Simulation summary

1. nonpolar orthorhombic Pbcn polymorph of Hf$_{0.5}$Zr$_{0.5}$O$_{2}$ in which La occupies 3.12% of the metal positions and F occupies 1.56% of the anion positions, stress-free, one quasi-random Zr16Hf15LaO63F cell: r²SCAN+rVV10 average AIM (Bader) charge of La 2.19 e, average AIM (Bader) charge of Hf 2.74 e, average AIM (Bader) charge of Zr 2.70 e, average AIM (Bader) charge of O -1.36 e, average AIM (Bader) charge of F -0.82 e
2. monoclinic (P21/c) HfO2 with La on 3.12% of the cation sites, Y on 3.12% of the cation sites and compensating vacancies on 1.56% of the O sites, stress-free, one quasi-random Hf30LaYO63 cell: r²SCAN+rVV10 average AIM (Bader) charge of La 2.13 e, average AIM (Bader) charge of Hf 2.72 e, average AIM (Bader) charge of Y 2.24 e, average AIM (Bader) charge of O -1.36 e
3. antipolar orthorhombic (Pbca) HfO2 with La on 6.25% of the cation sites and Ta on 6.25% of the cation sites, clamped to the polar phase's (001) plane at 0% biaxial strain, in its own lowest orientation, one quasi-random Hf28La2Ta2O64 cell: r²SCAN+rVV10 average AIM (Bader) charge of La 2.15 e, average AIM (Bader) charge of Hf 2.73 e, average AIM (Bader) charge of Ta 3.04 e, average AIM (Bader) charge of O -1.36 e
4. Hf$_{0.5}$Zr$_{0.5}$O$_{2}$ with the monoclinic P21/c structure and dual cation substitution by La (9.38%) and P (9.38%), stress-free, one quasi-random Hf13Zr13La3P3O64 cell: r²SCAN+rVV10 average AIM (Bader) charge of La 2.13 e, average AIM (Bader) charge of Hf 2.72 e, average AIM (Bader) charge of Zr 2.68 e, average AIM (Bader) charge of P 3.85 e, average AIM (Bader) charge of O -1.38 e
5. antipolar orthorhombic (Pbca) HfO2 with La on 12.5% of the cation sites and compensating vacancies on 3.12% of the O sites, clamped to the polar phase's (001) plane at -2% biaxial strain, in its own lowest orientation, one quasi-random Hf28La4O62 cell: r²SCAN+rVV10 average AIM (Bader) charge of La 2.15 e, average AIM (Bader) charge of Hf 2.71 e, average AIM (Bader) charge of O -1.36 e
6. La:ZrO$_{2}$ in the antipolar Pbca phase, 6.25 cation% La, with compensating V_O on 1.56% of O sites, clamped to the polar phase's (111) plane at +1% biaxial strain, in its own lowest orientation, one quasi-random Zr30La2O63 cell: r²SCAN+rVV10 average AIM (Bader) charge of La 2.14 e, average AIM (Bader) charge of Zr 2.69 e, average AIM (Bader) charge of O -1.35 e